When Ba2MgPt2Sn3 (#8) is calculated with r2SCAN, the L* is 73, the CIELAB red-green coordinate a* is 0.00, the color parameter b* is 3 and the colour coordinate C* (CIELAB) is 3.
When Sr2NiPt4Sn3 (P-4m2) is calculated with r2SCAN, the ΔHf is -0.70 eV per atom.
We ran r2SCAN on La8PdAu2 (#12) and found that its ΔHf is -0.48 eV per atom.
When MgAu6Zn5 (#65) is calculated with r2SCAN, the unscreened Drude ħω_p is 8.35 eV, the unscreened plasma energy (minimum over polarisation directions) is 8.08 eV, the plasmonic FOM (−Re ε/Im ε) at 633 nm is 0.82, the solar energy absorption of an opaque layer is 18 %, the visible light transmittance of a 10 nm film is 22 % and the energy width ΔE of the hyperbolic window is 0.00 eV.
When HfNi9Si2 (P4/mmm) is calculated with r2SCAN, the minimum nickel–silicon bond distance d_min is 2.42 angstrom, the first-neighbor distance r(Ni–Ni) is 2.44 angstrom and the minimum hafnium–nickel bond distance d_min is 2.52 angstrom.
We ran r2SCAN on Zr2CoNi (#11) and found that its magnetization M is 0.00 μ_B/atom.
When BaAlSn (Pnma) is calculated with r2SCAN, the unsigned quadrupole coupling constant (QCC) of Al is 4.01 MHz, the frequency of the uppermost Al NQR line is 1.17 MHz, the principal EFG component Vzz at the Sn site is 9.77 ×10²¹ V/m² and the asymmetry parameter η of the Sn EFG tensor is 0.35.
We ran r2SCAN on Ni2CoSi (#123) and found that its density of states at the Fermi level is 0.32 per eV per atom.
When BaSr2BiO6 (P21/c) is calculated with r2SCAN, the resistivity–mean free path product along the worst axis is 184 ×10⁻¹⁶ Ω m² and the current spin polarization is -99 %.
When Zr2Ni3In5 (#36) is calculated with r2SCAN, the plasma energy ħω_p is 2.81 eV, the rms electron group velocity at EF is 3.72 ×10⁵ m/s, the ρ0 × λ is 24.4 ×10⁻¹⁶ Ω m², the lowest Drude plasma frequency is 1.20 eV, the ħω_p (max) is 4.29 eV and the best-axis ρλ is 11.0 ×10⁻¹⁶ Ω m².
We ran r2SCAN on Sr3TeO6 (R-3) and found that its hole eff. mass (ab plane) is 4.1 m₀ and its hole eff. mass (c direction) is 5.5 m₀.
When MgInGe (#189) is calculated with r2SCAN, the unscreened Drude ħω_p is 5.15 eV, the unscreened plasma energy (minimum over polarisation directions) is 4.33 eV, the energy of the lowest plasmon mode is 13.08 eV, the plasmonic FOM (−Re ε/Im ε) at 633 nm is 0.32, the solar energy absorption of an opaque layer is 30 % and the visible light transmittance of a 10 nm film is 9 %.
When Co2Pd5Pt4 (#10) is calculated with r2SCAN, the ΔHf is -0.03 eV per atom.
When ScAgAl (P-6m2) is calculated with r2SCAN, the mean atomic volume is 18.8 Å³/atom.
When SrCuNpSe4 (#11) is calculated with r2SCAN, the abs(m_spin) on Np (SOC) is 3.29 μ_B and the total spin moment M_spin with spin–orbit coupling (SOC) is 3.10 μB per formula unit.
We ran r2SCAN on Sc3VNi12 (#123) and found that its Sc-3d N(EF) per eV per Sc atom is 0.11, its V-3d N(EF) per eV per V atom is 0.26 and its Ni-3d N(EF) per eV per Ni atom is 0.51.
When HfNiRhGa (#216) is calculated with r2SCAN, the Ga 4s electron count per atom (filled states) is 1.1, the occupied Ga 4s band centre relative to EF is -7.61 eV, the Ga 4p electron count per atom (filled states) is 2.5 and the occupied Ga 4p band centre relative to EF is -3.68 eV.
When ZnScTe (#166) is calculated with r2SCAN+rVV10, the imaginary dielectric function ε2 (interband only) at 0.5 eV is 0.82, the imaginary dielectric function ε2 (interband only) at 0.75 eV is 2.4, the imaginary dielectric function ε2 (interband only) at 1 eV is 6.6, the imaginary dielectric function ε2 (interband only) at 1.25 eV is 12, the imaginary dielectric function ε2 (interband only) at 1.5 eV is 8.8 and the imaginary dielectric function ε2 (interband only) at 2 eV is 8.1.
We ran r2SCAN on Sr2Pd6As (#12) and found that its mean atomic volume is 19.1 Å³/atom.
We ran r2SCAN shifted to the HSE06 gap on Ac2O2Te (#139) and found that its direct optical absorption onset E_onset at 1 μm⁻¹ is 3.08 eV, its calculated onset energy in excess of the band gap Eg is 0.14 eV, its direct optical absorption onset E_onset at 10 μm⁻¹ is 3.40 eV, its direct-transition absorption coefficient α(589 nm) is 0.00 per μm and its theoretical maximum power conversion efficiency of a 0.5 μm thick solar cell from direct absorption is 3.5 %.
We ran r2SCAN shifted to the HSE06 gap on Mg4Zn3Sb2O12 (#15) and found that its n(0) is 1.82, its clamped-ion dielectric permittivity ε(∞) is 3.33, its refractive index n (λ = 589 nm) is 1.86, its optical anisotropy Δn in the long-wavelength limit is 0.029, its refractive-index anisotropy at 589 nm is 0.029 and its Abbe no. is 33.
We ran r2SCAN on Zr4AlSnC2 (#187) and found that its unscreened Drude ħω_p is 3.94 eV, its unscreened plasma energy (minimum over polarisation directions) is 2.90 eV, its energy of the lowest plasmon mode is 16.36 eV, its solar energy absorption of an opaque layer is 48 %, its visible light transmittance of a 10 nm film is 30 % and its energy width ΔE of the hyperbolic window is 0.00 eV.
We ran r2SCAN+U on Bi3V16O32 (#1) and found that its O 2p electron count per atom (filled states) is 4.9 and its oxygen 2p band centre (filled states only, valence band top at zero) is -4.51 eV.
When Y5PtZn4 (#123) is calculated with r2SCAN, the plasma energy ħω_p is 3.73 eV, the rms electron group velocity at EF is 3.93 ×10⁵ m/s, the ρ0 × λ is 15.1 ×10⁻¹⁶ Ω m², the lowest Drude plasma frequency is 3.00 eV, the ħω_p (max) is 4.04 eV and the best-axis ρλ is 13.2 ×10⁻¹⁶ Ω m².